First-principles data

r2SCAN gives Ta at the Σ7 (111) twist grain boundary in fcc Cu (substituting on the most compressed Cu site, one solute atom per 1.16 nm²) (remark: this method missed its lab check) a segregation energy from a substitutional site in bulk Cu (negative if bound) of -0.17 eV.